Calculated properties

Q: What does PBEsol give for Au$_3$Ag$_2$In$_2$Sb$_3$ (Pm)?
A: The density of states within about 0.2 eV of the Fermi level is 0.353 states/eV per atom.

Task: estimate the PBEsol result for Ag$_3$In$_4$Sb (Pm) (shear strain of +2.25% between the [100] and [010] directions).
Answer: density of states within about 0.2 eV of the Fermi level 0.367 states/eV per atom, energy relative to the unstrained cell 0.496 meV/atom and shear stress 0.321 GPa

Task: estimate the LDA result for TiTaSiGe (Pmmm).
Answer: density of states within about 0.2 eV of the Fermi level 0.479 states/eV per atom

Task: estimate the r2SCAN result for W2MoC3Si3 (I4mm).
Answer: density of states within about 0.2 eV of the Fermi level 0.368 states/eV per atom

Q: What does PBEsol give for In2GaFeTe6 (P-6m2)?
A: The density of states within about 0.2 eV of the Fermi level is 0.613 states/eV per atom, the spin polarisation near the Fermi level is -23.91 % and the largest spin moment on one atom is 2.175 μB.

Q: What does PBEsol give for NiAs-type SnCu (P63/mmc)?
A: The density of states within about 0.2 eV of the Fermi level is 0.329 states/eV per atom, the mean Fermi velocity is 11.60 10⁵ m/s, the Drude plasma energy (mean over directions) is 8.278 eV, the Drude plasma energy (in the basal plane) is 8.590 eV, the Drude plasma energy (along c) is 7.614 eV and the resistivity times mean free path, ρλ (mean over directions) is 8.872 10⁻¹⁶ Ω m².

Task: estimate the r2SCAN result for ScCo$_3$P$_2$ (P6/mmm).
Answer: density of states within about 0.2 eV of the Fermi level 0.487 states/eV per atom, spin polarisation near the Fermi level 23.71 % and largest spin moment on one atom 0.051 μB

Q: What does LDA give for titanium monosilicide (Cmmm) (uniaxially strained by -1% along [100])?
A: The density of states within about 0.2 eV of the Fermi level is 0.530 states/eV per atom, the energy relative to the unstrained cell is 0.731 meV/atom and the uniaxial stress, positive in tension is -1.367 GPa.